Simulation summary

* LuCo3B2 (lutetium cobalt boride) (space group No. 191): r2SCAN meta-GGA CIE 1976 lightness 76, CIELAB a* 4, yellowness (b*) 5, metric chroma C*_ab 7
* intermetallic HfMoSn (space group No. 107): r2SCAN meta-GGA CIE 1976 lightness 79, CIELAB a* -1, yellowness (b*) 1, metric chroma C*_ab 1
* Mg3PdAu4 (space group P4/mmm): r2SCAN meta-GGA CIE 1976 lightness 87, CIELAB a* 3, yellowness (b*) 3, metric chroma C*_ab 4
* intermetallic SrYIn6 (space group No. 123): r2SCAN meta-GGA CIE 1976 lightness 90, CIELAB a* -1, yellowness (b*) 4, metric chroma C*_ab 4
* Zr4AuC3 (zirconium gold carbide) (space group No. 194): r2SCAN meta-GGA CIE 1976 lightness 73, CIELAB a* 4, yellowness (b*) 3, metric chroma C*_ab 5
* WFe2 (space group P63/mmc): r2SCAN meta-GGA CIE 1976 lightness 82, CIELAB a* -1, yellowness (b*) 2, metric chroma C*_ab 2
* AgNi2Te3 (silver nickel telluride) (space group No. 164): r2SCAN meta-GGA CIE 1976 lightness 80, CIELAB a* -2, yellowness (b*) 5, metric chroma C*_ab 6
* Pd3Zn3Si (palladium zinc silicide) (space group No. 166): r2SCAN meta-GGA CIE 1976 lightness 85, CIELAB a* 2, yellowness (b*) 14, metric chroma C*_ab 15
* intermetallic Ca3Ag2Ga9 (space group No. 71): r2SCAN meta-GGA CIE 1976 lightness 84, CIELAB a* 0.00, yellowness (b*) 1, metric chroma C*_ab 1
* Laves phase Fe3U2Ge: r2SCAN meta-GGA CIE 1976 lightness 81, CIELAB a* 1, yellowness (b*) 3, metric chroma C*_ab 3
* intermetallic MgZrPt6 (space group No. 123): r2SCAN meta-GGA CIE 1976 lightness 80, CIELAB a* 2, yellowness (b*) -8, metric chroma C*_ab 8
* intermetallic PtAg3Au12 (space group No. 123): r2SCAN meta-GGA CIE 1976 lightness 83, CIELAB a* 6, yellowness (b*) 14, metric chroma C*_ab 15
* intermetallic HfZrCu6 (space group No. 148): r2SCAN meta-GGA CIE 1976 lightness 78, CIELAB a* -1, yellowness (b*) 2, metric chroma C*_ab 3
* intermetallic Ca4Mg3Al (space group No. 123): r2SCAN meta-GGA CIE 1976 lightness 82, CIELAB a* -2, yellowness (b*) 3, metric chroma C*_ab 4
* Sr2N (space group P-3m1): r2SCAN+rVV10 CIE 1976 lightness 53, CIELAB a* 0.00, yellowness (b*) -10, metric chroma C*_ab 10
* intermetallic Hf15In4Al (space group No. 123): r2SCAN meta-GGA CIE 1976 lightness 81, CIELAB a* 2, yellowness (b*) 4, metric chroma C*_ab 5
* Ca3Ga2Si2 (calcium gallium silicide) (space group No. 12): r2SCAN meta-GGA CIE 1976 lightness 70, CIELAB a* 5, yellowness (b*) -1, metric chroma C*_ab 5
* intermetallic LaAu2 (space group No. 141): r2SCAN meta-GGA CIE 1976 lightness 76, CIELAB a* -2, yellowness (b*) 6, metric chroma C*_ab 7
* Sr2GaAl (space group P21/m): r2SCAN meta-GGA CIE 1976 lightness 73, CIELAB a* -1, yellowness (b*) 4, metric chroma C*_ab 4
* intermetallic Mg3Rh2PtZn3 (space group No. 189): r2SCAN meta-GGA CIE 1976 lightness 77, CIELAB a* 1, yellowness (b*) 4, metric chroma C*_ab 4
* intermetallic La4Ga2Sn5 (space group No. 10): r2SCAN meta-GGA CIE 1976 lightness 76, CIELAB a* -1, yellowness (b*) 1, metric chroma C*_ab 1
* intermetallic YPd3 (space group No. 139): r2SCAN meta-GGA CIE 1976 lightness 76, CIELAB a* -1, yellowness (b*) -1, metric chroma C*_ab 1
* intermetallic Ca2Cu5Zn4 (space group No. 69): r2SCAN meta-GGA CIE 1976 lightness 87, CIELAB a* 0.00, yellowness (b*) 9, metric chroma C*_ab 9
* Ba3Pd4Sb4 (space group Pmmm): r2SCAN+rVV10 CIE 1976 lightness 68, CIELAB a* -1, yellowness (b*) 1, metric chroma C*_ab 1